wurtzite GaN (space group P63mc), Mg on Ga's site, charge -1, C3v symmetry / HSE06 at r2SCAN's lattice / mean Mg–N distance (defect Mg to 4 N neighbours) 2.038 angstrom
amorphous Ga-Zn oxide (Ga:Zn = 2:1), Zn atom (bonded to 4 O; 3.76 Å from the defect) at interstitial H (charge +1; as a hydroxyl; nearest metals Ga at 2.3 Å, Zn at 2.6 Å, Zn at 2.6 Å, Ga at 3.1 Å and Zn at 3.1 Å) / r2SCAN (remark: such values missed their lab check; a learned potential made the glass) / nuclear quadrupole coupling constant C_Q of ⁶⁷Zn 18.3 MHz / asymmetry η_Q of the quadrupole coupling tensor 0.63
gaseous AsH2(SiH3), name: (silyl)arsine / binary-encounter-Bethe (BEB) theory on G0W0 levels//ωB97X-D3(BJ) (remark: not checked against measurements) / energy of the electron-impact ionisation cross-section maximum 56 eV
bare Rh(111), O atom (in C5H7CuO2; bonded to C and Cu; one of 2 alike) of the adsorbed product of the step Cu(acac)2 → Cu(acac)* + acac*, coverage 1.01 per nm² / r2SCAN on r2SCAN+rVV10 geometries (remark: the product may have lower forms) / Bader effective charge of oxygen in the ground state -1.18 e / q_Bader(O) with the core hole (hole charge included) -0.74 e / increase in the adsorbate's Bader electron population with the core hole (an overestimate of the charge transfer) 0.81 / initial-state ΔBE(O 1s) range across like atoms (max − min) 0.27 eV
zinc-blende boron nitride, Al_{i}, q = +1 / PBEsol (remark: from a small supercell, whose images affect the defect strongly) / on-site force constant of Al along the softest direction 32.0 eV/Å² / middle eigenvalue of the on-site force-constant matrix of Al 35.0 eV/Å² / largest eigenvalue of the on-site force-constant matrix of Al 37.3 eV/Å²
Ta2O5 (amorphous, 4.7 surface OH per nm²), N atom (in C4H12HfN2; bonded to 2 C and Hf; one of 2 alike) of the adsorbed product of the step O-H* + O-Hf(NMe2)3* → (O)2Hf(NMe2)2* + HNMe2 (earlier: Hf(NMe2)4 binds at O-H and loses NMe2 as HNMe2), surface concentration Γ = 0.79 nm⁻² / r2SCAN+rVV10 (remark: one small patch, and a learned potential made the glass; the surface is metastable, as it has a lower form; the product may have lower forms) / N–C bond length 1.45 angstrom / N–Hf bond length 2.02 angstrom / vertical position with respect to the top non-H surface atom prior to adsorption 1.5 angstrom
SiH3(NEt2) adsorbed on bare monoclinic ZrO2(-111), associative (non-dissociative) adsorption at 0.75 nm⁻² / r2SCAN+rVV10 / adsorbate charge state from Bader charge analysis (net charge, electron gain negative) 0.20 e / adsorbate-induced shift of the vacuum level -0.25 eV
the reaction CH2CHCH2* → CH2CHCH* + H* on Al/Ir-terminated IrAl(110) precovered with 3.9 Al per nm², 1.02 nm² cell / r2SCAN+rVV10//rev-vdW-DF2 (remark: the same calculation in rev-vdW-DF2 missed its lab check on clean surfaces' barriers; the barrier may be too high, as the path starts above the reactants' lowest state) / intrinsic activation energy of the surface step, from the adsorbed reactant 1.14 eV / reverse barrier referenced to the products adsorbed separately 1.42 eV / ΔE_a,app (covered − clean), with gas-phase reference states -0.27 eV